{"compound": "CaCuAl", "space_group": "I4/mmm", "method": "DFT-HSE06", "remark": "doubtful: it includes the strain energy of another functional's geometry", "energy relative to the P-62m phase [meV per atom]": -26.49}
{"compound": "Mg₄TeSe₃", "space_group": "Pm-3m", "system": "(111)-plane biaxial strain: -1%", "method": "DFT-PBEsol", "mean atomic volume [A^3/atom]": 21}
{"compound": "In3AlNP3", "space_group": "Cm", "system": "+3.6% shear strain between [001] and [010]", "method": "GFN1-xTB (tight binding)", "total energy per atom referenced to zero strain [meV per atom]": 2.283, "shear stress [GPa]": 0.922}
{"compound": "AgCu₂AsSe₄", "space_group": "I-42m", "method": "PET-MAD-S 1.6 (machine-learned potential)", "ΔHf [eV per atom]": -0.2}
{"compound": "Mg₂SiO₄ (dimagnesium silicate)", "space_group": "P-3m1", "system": "under biaxial strain of +3% in the (0001) plane, other dimensions fixed", "method": "DFT-HSE06", "computed electronic band gap [eV]": 6.2, "lab value": "unstrained Mg2SiO4 (forsterite, Pnma): band gap 8.7 eV (300 K, normal-incidence specular reflectance)"}
{"compound": "Ca₂LaBiO₆", "space_group": "C2/m", "method": "vdW-DF2", "ΔHf [eV per atom]": -2.6}
{"compound": "Mg₃Rh₂Au", "space_group": "Cmmm", "method": "DFT-PBEsol", "longitudinal wave speed cL in a polycrystal [km s⁻¹]": 4.848, "polycrystalline shear wave velocity [km s⁻¹]": 2.698, "Debye temperature (elastic) [K]": 360.4}
{"compound": "CaZr2SeO8", "space_group": "Cmmm", "method": "HISS", "CBM effective mass [mₑ]": 0.73}
{"compound": "SrCaBi₂O₆", "space_group": "R3", "system": "(10-10)-plane biaxial strain: -2.25%", "method": "DFT-HSE06", "computed electronic band gap [eV]": 3.5}
{"compound": "RbZnP", "space_group": "P-6m2", "system": "keeping the KZnP lattice", "method": "DFT-HSE06", "computed smallest direct gap [eV]": 1.859}
{"compound": "MgAg₂SiS₄", "space_group": "I-42m", "system": "under an applied pressure of 2 GPa", "method": "r2SCAN+D3(BJ)", "ε(0)": 7}
{"compound": "BaCuAuF₆", "space_group": "C2", "method": "DFT-PBEsol", "computed smallest direct gap [eV]": 0.355}